Simulation summary

formula, symmetry, system, method, remark, result
InAgTeS, "I212121, no. 24", -, PBEsol, -, E_f -0.30 eV/atom
Y2BiO2, I4/mmm, "In substituting for Y, 1 in 10", mBEEF, doubtful: it includes the strain energy of another functional's geometry, energy of substitution 5.31 eV
Zr6AlO, R-3, -, SevenNet-0 (machine-learned potential), -, atomic volume 20.1 Å³/atom
LaYAgAl, P4mm, -, TM, -, density of states within about 0.4 eV of the Fermi energy 0.740 states/eV per atom
ZnTi2Ge3, "Amm2, no. 38", "(1 1 0) face, 7.7 Å slab", PBEsol, -, density of states within about 0.2 eV of the Fermi energy 0.641 states/eV per atom
YAlSi, P-62m, "(10-10) surface, 6.0 Å film", PBEsol, -, density of states within about 0.2 eV of the Fermi energy 0.409 states/eV per atom
Al2Cu3CoTi2, "Pm, no. 6", "Al-site In (5-fold site), dopant: In, 12.5%", optB88-vdW, -, density of states within about 0.4 eV of the Fermi energy 0.711 states/eV per atom
CoMn5, "Cmmm, no. 65", -, PBEsol, doubtful, lowest optical-branch frequency at the BZ center (negative for an imaginary mode) 164.5 cm-1
NiRh3B2, "C2/m, no. 12", "(1 0 0) face, 16.4 Å slab", r²SCAN+rVV10, -, surface energy σ 2.76 J/m²
AuCuO2, "P63/mmc, no. 194", "(10-10) face, 7.7 Å slab", MACE-MPA-0 (machine-learned potential), -, surface energy σ 0.26 J/m²
ordered Mg0.625Zn0.375O, "R-3m, no. 166", -, EV93, -, theoretical largest spacing between adjacent energy levels near the Fermi level 2.265 eV; theoretical HOMO-LUMO gap 2.265 eV
Pd3S2, "R32, no. 155", "(10-11) face, 8.7 Å slab", HSE06, -, theoretical E_gap 0.00 eV
MnKCl3, "P4/mbm, no. 127", "(1 0 0) face, 3.4 Å slab", HSE06, not the ground state, VBM depth below vacuum 6.17 eV
CuNi2Fe3, "C2, no. 5", -, PBEsol, -, E_f 0.06 eV/atom
ZnCuBa2O4, "P4/mmm, no. 123", "neutral vacancy on the O sublattice (5-fold site), periodic cell with 32 atoms", r2SCAN, -, average nearest-neighbor outward relaxation at the defect site 0.016 angstrom; largest displacement magnitude among host-lattice atoms 0.116 angstrom
cubic K2CsSb, -, "(1 1 0) face, 6.0 Å slab", HSE06, -, surface energy σ 0.19 J/m²
Rb3KIn4Sb4H4, R3m, -, HSE06, -, mixing enthalpy with respect to R3m KInSbH and R3m RbInSbH 0.326 meV per atom
Al2Ga4InN7, "Cm, no. 8", "neutral vacancy on the N sublattice (site 3 of 7), 42-atom supercell, elemental reference states", PBEsol, doubtful: it relaxed to a cell whose proportions differ from the given one's by over 8%, ΔEf 3.17 eV
A15 V3As, Pm-3n, -, r2SCAN, -, atomic volume 13.1 Å³/atom
LaNiCuSi2, I-4m2, "(100) surface, 4.1 Å film", AM05, -, work function 3.24 eV
Au8Ga2Sb, C2/m, "(110) surface, 3.7 Å film", BEEF-vdW, doubtful: it includes the strain energy of another functional's geometry, surface energy σ 0.67 J/m²
Nb2TiZnO8, "P2, no. 3", "Zn-site Cd, 1/4 substitution", HSE06, -, energy of substitution 0.82 eV
Al3Ru4Ti, "I4/mmm, no. 139", "Ru-site Co, 1/16 substitution", r2SCAN, -, lattice constant a 4.243 angstrom; lattice constant c 11.95 angstrom; ⟨d⟩ from the doped site to its 14 NNs 2.749 angstrom; relative variation of the volume per atom -0.756 %
CoFe3Cr4Mn3Si5, "R3m, no. 160", -, r2SCAN, doubtful, E_f -0.24 eV/atom